Calculated properties

At the PBE0-D3(BJ) level, the gas-phase reaction TiCl3(OtBu) → TiCl3 + OtBu shows a R(Ti-O_LG) in the reactant, LG = leaving group of 1.710 Å, a total bond order to the leaving ligand (Wiberg-Mayer analysis) of 1.26, a relaxed bond stiffness (inverse compliance) of the bond being cleaved of 522 N/m, a Σq_Bader over the atoms of the leaving ligand, reactant state of -0.42 e and an electronic dissociation energy to unrelaxed fragments of 436 kJ mol⁻¹.

At the PBE0-D3(BJ) level, the gas-phase reaction Ti(OMe)3(OSiMe3) → Ti(OMe)3 + OSiMe3 shows a R(Ti-O_LG) in the reactant, LG = leaving group of 1.807 Å, a total bond order to the leaving ligand (Wiberg-Mayer analysis) of 0.91, a relaxed bond stiffness (inverse compliance) of the bond being cleaved of 362 N/m, a Σq_Bader over the atoms of the leaving ligand, reactant state of -0.61 e and an electronic dissociation energy to unrelaxed fragments of 511 kJ mol⁻¹.